Simulation summary

| crystal | case | method | remark | result |
|---|---|---|---|---|
| bilayer of H-WSeTe (Te-W-Se from the bottom) on H-WSeTe (Se-W-Te from the bottom) midway between AbA BcB and AbA CaC stacking | sites lettered from the bottom, anions in capitals | optB86b-vdW | not checked against measurements; sensitive to the choice of valence shells | energy relative to AbA BcB stacking 16.82 meV per unit cell; interlayer spacing d (between the facing atomic planes) 3.692 Å |
| two WSSe layers stacked halfway between AbA BcB and AbA CaC, the top one S-W-Se and the bottom one Se-W-S from below | at -4% biaxial strain, sites lettered from the bottom, anions in capitals | rev-vdW-DF2 | not checked against measurements; sensitive to the choice of valence shells | energy relative to AbA BcB stacking 14.36 meV per unit cell; interlayer spacing d (between the facing atomic planes) 3.173 Å |
| bilayer of H-WSTe (Te-W-S from the bottom) on H-WSTe (S-W-Te from the bottom) with its upper layer shifted 5/12 of the cell's long diagonal from AbA AbA stacking | sites lettered from the bottom, anions in capitals, AbA BcB is at 1/3 | r²SCAN+rVV10 | not checked against measurements | energy relative to AbA BcB stacking 6.95 meV per unit cell; interlayer spacing d (between the facing atomic planes) 3.788 Å; potential step (top vacuum minus bottom vacuum) -10.6 mV |
| two MoSSe layers stacked halfway between AbA BcB and AbA CaC, the top one S-Mo-Se and the bottom one Se-Mo-S from below | at -4% biaxial strain, sites lettered from the bottom, anions in capitals | HSE06-D3(BJ) on r²SCAN+rVV10 geometries | not checked against measurements; sensitive to the layer spacing, which this method didn't relax | energy relative to AbA BcB stacking 25.30 meV per unit cell |
| bilayer of H-MoSeTe (Se-Mo-Te from the bottom) on H-MoSeTe (Te-Mo-Se from the bottom) in AbA AbA stacking | sites lettered from the bottom, anions in capitals | HSE06-D3(BJ) on r²SCAN+rVV10 geometries | not checked against measurements; sensitive to the layer spacing, which this method didn't relax | energy relative to AbA BcB stacking 159.88 meV per unit cell |